HSEsol predicts that AuCuCoSn in P3m1 (at 15 gigapascals) has a theoretical band gap of 0.00 eV.
DFT (r2SCAN) gives Sr<sub>2</sub>GeSe<sub>3</sub> in P-3m1 (remark: doubtful) a hole mass (harmonic mean over directions) of 0.993 m_e.
RS-DDH+SOC gives RbK2TlBr4 in P2/m (+2.4% biaxial strain in the (001) plane) a theoretical smallest direct gap of 5.754 eV.
rev-vdW-DF2 predicts that TiNBr in Pmmn (at the lattice parameters of HfNBr) has a theoretical band gap of 0.43 eV.
DFT (r2SCAN) gives NaBiS<sub>2</sub> in R-3m a lowest optical phonon at the zone centre (negative if imaginary) of -78.07 cm⁻¹, a mean electronic relative permittivity of 6.540, a long-wavelength refractive index (mean over directions) of 2.557 and a birefringence (extraordinary less ordinary index) of -0.839.
TASK gives Li<sub>2</sub>SnGeAs<sub>2</sub> in P1 a density of states within about 0.2 eV of the Fermi level of 0.195 states/eV per atom.
DFT (LDA) predicts that Sn<sub>2</sub>S<sub>2</sub>SeTe in P3m1 (+1% [1-100] uniaxial strain, lateral dimensions fixed) has a density of states within about 0.2 eV of the Fermi level of 0.232 states/eV per atom.
hybrid DFT (HSE06) predicts that Nb6NiGa in Pm-3 has a volume of 16.5 Å³/atom.
DFT (r2SCAN) gives Si<sub>5</sub>Ge<sub>3</sub> in Cm a volume of 21.0 Å³/atom.
vdW-DF-C09 gives Pb<sub>4</sub>SSe<sub>2</sub>Te in R3m (biaxially strained by +3% in the (11-20) plane, cell otherwise fixed) an energy relative to the unstrained cell of 18.97 meV/atom and a mean in-plane stress, positive in tension of 2.981 GPa.
DFT (r2SCAN) gives Mg<sub>6</sub>SnAl in P4/mmm a resistivity from phonons at 300 K (in the basal plane) of 7.587 μΩ cm, a resistivity from phonons at 300 K (along c) of 8.261 μΩ cm, an electron-phonon coupling constant λ of 0.381 and an electrons' mean free path at 300 K of 14.40 nm.
DFT (r2SCAN) predicts that Na<sub>2</sub>ZnSiSe<sub>2</sub>S<sub>2</sub> in C2 has a hole mass (harmonic mean over directions) of 0.667 m_e, a shear modulus (Hill average) of 13.47 GPa, a Young's modulus (Hill average) of 34.94 GPa, a Poisson's ratio (Hill average) of 0.297 and a longitudinal speed of sound in a polycrystal of 3.806 km/s.
DFT (r2SCAN) predicts that Ca2HfZrSbP3 in Pm (remark: without LO-TO splitting) has a highest zone-center phonon of 315 cm-1.
DFT-PBEsol gives MgAg2GeS4 in P-42m a theoretical smallest direct gap of 0.567 eV.
r²SCAN+D3(BJ)-ATM predicts that Ca2ScTaO6 in R-3 has an electron effective mass of 0.82 m_e.
AM05 gives MgTiTa in P4/nmm a density of states within about 0.2 eV of the Fermi level of 0.938 states/eV per atom.
DD-r²SCANH predicts that MgSiO<sub>3</sub> in Ibam (shear strain of +2.25% between the [001] and [010] directions) has a theoretical band gap of 8.82 eV. In the lab, unstrained MgSiO3 (enstatite, Pbca) shows a band gap of 8.8 eV (300 K, normal-incidence specular reflectance).
hybrid DFT (HSE06) predicts that Lu<sub>2</sub>SbO<sub>2</sub> in I4/mmm has a formation energy of -2.78 eV/atom.
DFT (r2SCAN) predicts that Be<sub>5</sub>STe<sub>4</sub> in Imm2 has a density of 4.681 g/cm³, a mean distance to the nearest neighbour of 2.315 Å, a lattice constant a of 3.900 Å, a lattice constant b of 19.50 Å, a lattice constant c of 5.481 Å and a mean distance from the Be site to its 4 nearest neighbours of 2.388 Å.
r²SCANh predicts that AuAsO<sub>4</sub> in C2/c (at the lattice parameters of AuPO<sub>4</sub>) has a theoretical band gap of 3.31 eV.
PET-OMAD-S (machine-learned potential) gives Al<sub>5</sub>P<sub>4</sub>As in I-4m2 (under uniaxial strain of -2.4% in the [100] direction) a volume of 20.7 Å³/atom.
DFT-PBEsol gives CsKNaSb in P-3m1 a theoretical band gap of 0.51 eV.
CAM-B3LYP gives ScInTe<sub>3</sub> in Cmc2<sub>1</sub> a theoretical band gap of 3.52 eV.
DFT (r2SCAN) predicts that Si<sub>5</sub>C in P3m1 (at 6 gigapascals) has a lattice constant a of 3.522 Å, a lattice constant c of 8.886 Å, a density of 2.651 g/cm³, a mean distance to the nearest neighbour of 2.099 Å, a shortest distance from C to its first shell of neighbours of 1.895 Å and a longest distance from C to its first shell of neighbours of 2.103 Å.